DFT results

We ran r2SCAN+rVV10 on intermetallic Y3CoBi (P21/m, no. 11) and found that its magnitude of the Co spin magnetic moment with spin-orbit coupling is 1.41 μB and its total m_s (with SOC) is 2.22 μB per formula unit.
We ran DFT-r2SCAN on MnO2Se3U2 (I4/mmm, no. 139) and found that its magnitude of the Mn spin magnetic moment with spin-orbit coupling is 4.24 μB, its magnitude of the U spin magnetic moment with spin-orbit coupling is 1.74 μB and its total m_s (with SOC) is 8.73 μB per formula unit.
When vanadium telluride (VTe2) (R-3m, no. 166) is calculated with r2SCAN+rVV10, the magnitude of the V spin magnetic moment with spin-orbit coupling is 1.24 μB.
We ran DFT-r2SCAN on Li2US3 (C2/m) and found that its magnitude of the U spin magnetic moment with spin-orbit coupling is 1.77 μB and its total m_s (with SOC) is 1.88 μB per formula unit.
We ran r2SCAN+U on CoNa2O8RaV2 (P-3, no. 147) and found that its magnitude of the Co spin magnetic moment with spin-orbit coupling is 2.62 μB and its total m_s (with SOC) is 3.00 μB per formula unit.
When TlHgUBr6 (P-31c) is calculated with r2SCAN+U, the magnitude of the U spin magnetic moment with spin-orbit coupling is 1.21 μB.
We ran DFT-r2SCAN on intermetallic MnFe2Ir (P4/mmm, no. 123) and found that its magnitude of the Mn spin magnetic moment with spin-orbit coupling is 3.65 μB, its magnitude of the Fe spin magnetic moment with spin-orbit coupling is 2.78 μB, its magnitude of the Ir spin magnetic moment with spin-orbit coupling is 0.23 μB and its total m_s (with SOC) is 1.85 μB per formula unit.
We ran DFT-r2SCAN on Pd7Au (Fm-3m) and found that its magnitude of the Pd spin magnetic moment with spin-orbit coupling is 0.32 μB and its total m_s (with SOC) is 2.12 μB per formula unit.